Compound, Space group, Functional, Mixing enthalpy with respect to Cm Ag2HgGeSTe3 and Cm Ag2HgSiSTe3 [meV/atom]
Ag4Hg2SiGeS2Te6, Cm, HSE06 hybrid DFT, 0.140